formula	functional	remark	Eth (thermochemical, 0 K) [eV]
gas-phase dissociative ionization e⁻ + GaMe(OAc) → Ga(OAc) + CH3⁺ + 2 e⁻	PBE0-D3(BJ)//ωB97X-D3(BJ)	not checked against measurements	11.09
gas-phase EI fragmentation SO2Cl2 + e⁻ → [SO2Cl]⁺ + Cl + 2e⁻	r2SCAN-D4//ωB97X-D3(BJ)	not checked against measurements	12.49
gas-phase dissociative ionization e⁻ + HfF4(SMe2) → HfF4⁺ + Me2S + 2 e⁻	ωB97M-V//ωB97X-D3(BJ)	not checked against measurements	14.80
the gas-phase dissociative electron attachment e⁻ + SiCl(NH2)2 → Si(NH2)2 + Cl⁻	r2SCAN-D4//ωB97X-D3(BJ)	not checked against measurements	-0.53
the gas-phase dissociative electron attachment e⁻ + CCl → C + Cl⁻	CCSD(T)//ωB97X-D3(BJ)	not checked against measurements	0.55
gas-phase dissociative electron attachment e⁻ + Si(OH)2(OMe) → Si(OH)2 + OCH3⁻	B2GP-PLYP-D3(BJ)//ωB97X-D3(BJ)	not checked against measurements	1.39
gas-phase dissociative ionization e⁻ + Al(NMe2) → Al + NMe2⁺ + 2 e⁻	r2SCAN-D4//ωB97X-D3(BJ)	not checked against measurements; a ground state's spin is unsure; the ion is taken intact, though it has a lower isomer	12.14
reaction SOBr2(g) + e⁻ → SBr2⁺(g) + O⁻(g) + e⁻	ωB97M-V//ωB97X-D3(BJ)	not checked against measurements	11.82
gas-phase dissociative electron attachment e⁻ + SiPhCl2 → SiPhCl + Cl⁻	B2GP-PLYP-D3(BJ)//ωB97X-D3(BJ)	not checked against measurements	-0.28
gas-phase dissociative electron attachment e⁻ + InH2(OMe) → InH(OMe) + H⁻	ωB97M-V//ωB97X-D3(BJ)	not checked against measurements	2.22
gas-phase dissociative ionization e⁻ + MoO2Cl(OEt) → MoO2(OEt)⁺ + Cl + 2 e⁻	B2GP-PLYP-D3(BJ)//ωB97X-D3(BJ)	not checked against measurements	12.63
the gas-phase dissociative ionization e⁻ + RuH3 → RuH2⁺ (rearranged) + H + 2 e⁻	r2SCAN-D4//ωB97X-D3(BJ)	not checked against measurements	10.31